{"compound": "NaCuBi2O2S2", "space_group": "No. 115", "method": "MACE-MPA-0+D3(BJ) (machine-learned potential)", "bulk modulus K [GPa]": 82}
{"compound": "NiAg5", "space_group": "No. 65", "method": "EAM (force field)", "bulk modulus K [GPa]": 114}